{"compound": "γ′-Ni3Ga", "method": "PET-OMat-S (machine-learned potential)", "mean atomic volume [A^3/atom]": 11.4}
{"compound": "Mg2CdHg2S5", "space_group": "I-4m2, no. 119", "system": "(100) slab, 8.2 Å thick film", "method": "HSEsol", "remark": "doubtful: the cells may differ in a second way, such as a distortion that only some of them made, so their differences needn't come from the stated change", "computed electronic band gap [eV]": 2.40}